DFT results

a silicon dangling bond with three carbon back bonds near the interface between SiO2 and the polar surfaces of 4H-SiC (0.8 Å into the 4H-SiC from interface 1, the Si face, (0001), of 4H-SiC against SiO2, total charge 0, reaction: Si• + HCl → Si-Cl + H) was studied in HSE06 + transition-state theory with a kT/h prefactor (remark: one path at one site in one model; the released atom ends up bonded, not free; an end point may not be fully relaxed; not checked against measurements), where its log10 of the ZPE-corrected reverse rate constant in s⁻¹ at 125 °C equals -15.6 and its log10 of the ZPE-corrected reverse rate constant in s⁻¹ at 400 °C equals -3.7.